Simulation summary

compound  case  theory  remark  ¹⁷O quadrupole coupling constant (C_Q) [MHz]
a-InGaZnO4 cooled at a rate of 3 × 10¹² K/s  O atom (bonded to 2 In, 1 Ga and 1 Zn; 3.60 Å from the defect) at an O vacancy (charge 0; the missing O was bonded to 2 In, 1 Ga and 1 Zn; nearest metals Ga at 1.5 Å, Zn at 1.8 Å, In at 2.0 Å, In at 2.5 Å and Zn at 3.3 Å)  LAK on r2SCAN geometries  such values missed their lab check; a learned potential made the glass  2.89